Calculated properties

DFT-r2SCAN gives AlBP2 in P-4m2 (at 12 GPa) a theoretical E$_{gap}$ of 0.60 eV.
HSEsol gives RhIr$_{2}$ in I4/mmm a theoretical E$_{gap}$ of 0.00 eV.